Compound & Space group & Case & Theory & Ionization energy [eV] \\
\hline
In$_{3}$Ga$_{3}$S$_{2}$Te$_{4}$ & Cm & 2D slab, 3L & LDA & 5.22 \\